Computed values

| Compound | Symmetry | System | Method | Remark | Ionization potential [eV] |
|---|---|---|---|---|---|
| Ba2HfS2Se2(0 0 1) surface | I4/mmm, No. 139 | 16.2 Å film | PBEsol | - | 4.7 |
| BaCaAsF | - | (101) slab, about 8 Å thick (on the ordered crystal's own axes), with Cd for the outermost Ca | PBEsol | - | 4.1 |
| ordered Cd0.75Zn0.25S(11-20) surface | R3m, No. 160 | 6.0 Å film | BEEF-vdW | - | 6.2 |
| CsVSSe2(0 1 0) surface | P-1, No. 2 | 19.7 Å film | HSE06 | doubtful: the cell may not be fully relaxed | 4.2 |
| lithium zirconate (Li2ZrO3) | Cmmm, No. 65 | (1 0 0) slab, 6.3 Å film | HSEsol | - | 5.4 |
| TeSe2 | R-3m, No. 166 | freestanding sheet, 2 layers | r2SCAN+D3(BJ) | - | 5.7 |
| rubidium nickel bromide Rb2NiBr5 | I4mm, No. 107 | (1 0 0) slab, 7.4 Å film | r2SCAN | - | 6.5 |
| hafnium disulfide (HfS2) | - | freestanding sheet | MGGAC | - | 7.2 |
| ordered In0.25Ga0.75Se0.75S0.25 | - | neutral point defect Ga(In) in a sheet, 32-atom cell | vdW-DF3-opt1 | - | 6.1 |
| NaAlP2Se6 | C2, No. 5 | freestanding sheet, 2 layers | HSE06+D3 | - | 6.7 |
| alpha-UO3 | P-3m1 | (10-10) surface, 13.0 Å film | r2SCAN | - | 7.7 |
| In6Ga2TeSe7 | Cm | sheet, 1 layer | r2SCAN+D3(BJ) | doubtful | 6.0 |
| hafnium tin sulfide HfSnS4 | - | point defect P(S) (next to 1 Hf and 2 Sn) in a sheet, 12.5% P | HISS | doubtful | 7.3 |
| In2STe2 | Imm2 | (100) surface, 8.7 Å film | r2SCAN | - | 5.7 |
| ordered Ba0.5Sr0.5ZrO3(1 0 0) surface | I-42m, No. 121 | 5.8 Å film | PBE0@PBE | - | 6.6 |
| ordered In0.5Ga0.5Te | - | freestanding sheet | r2SCAN | doubtful | 5.6 |